First-principles data

Formula & Case & Theory & Remark & Result \\
\hline
m-Hf0.5Zr0.5O2 (111) slab in vacuum (P21/c, 5 cation layers) & Hf planes alternating with Zr planes, H2O coverage: 5 per 49 Å² cell on each face & r2SCAN on r2SCAN+rVV10 geometries & the same calculation in r2SCAN+rVV10 missed its lab check & surface energy σ (mean of both faces, relative to the crystal and free H2O at 0 K) -0.44 J m-2; energy of adsorption on the initially bare film, per H2O (negative when energetically favoured) -1.130 eV \\
substrate-free ZrO2 film 2 cation layers thick, cut parallel to the (111) plane of the non-polar Pbcn crystal & orientation given in the axes of a 5.0 × 5.6 × 5.2 Å cell, both faces clean & r2SCAN+rVV10 & not checked against measurements; the Pbcn crystal isn't quite a minimum; it may have no barrier to the lower form; only metastable & surface energy σ (mean of both faces) 1.49 J m-2; energy with respect to the bulk monoclinic (P21/c) phase 1260.7 meV per cation; E − E_min (E_min: lowest energy found for this film) 74 meV per cation; absolute difference in E_vac between the top and bottom surfaces 0.00 eV \\
slab model of the antipolar orthorhombic Pbca HfO2 (001) surface (free-standing, 6 cation layers) & 2 O removed from each face of the 52 Å² slab cell with 2 F added for each one, indexed using cell edges of 10.0, 5.2 and 5.0 Å & PBEsol on r2SCAN+rVV10 geometries & not checked against measurements & surface energy σ (mean of both faces, relative to the crystal and free HF and H2O at 0 K) 0.28 J m-2; formation energy relative to bulk monoclinic P21/c and gas-phase HF and H2O at 0 K 118.7 meV per cation; E(parent bulk) − E(monoclinic P21/c bulk) 42.3 meV per cation; reaction energy relative to the bare film per O replaced by 2 F, consuming HF and releasing H2O (negative if favorable) -2.415 eV; absolute difference in E_vac between the top and bottom surfaces 0.00 eV \\